Ti2MnIr (space group P4/mmm) was studied in DFT (r2SCAN), where its density equals 10.29 g/cm³, its energy above competing phases equals 15 meV/atom, its cohesive energy equals 5.60 eV/atom and its states at Fermi level equals 0.16 per eV per atom.

The (11-23) surface of ZrB2P2 (space group P-6m2) was studied in DFT (r2SCAN), where its work function equals 4.67 eV.

Within DFT (r2SCAN), YFe$_{2}$SiC (space group Cmcm, No. 63) is found to have a shear modulus of 83 GPa and a Young's modulus of 208 GPa.

Within DFT (r2SCAN), K$_{9}$Ti$_{9}$SbTe$_{17}$ (space group P3m1, No. 156) is found to have a density of 4.65 g/cm³, an energy above competing phases of 42 meV/atom, a cohesive energy of 3.52 eV/atom and a states at Fermi level of 0.30 per eV per atom.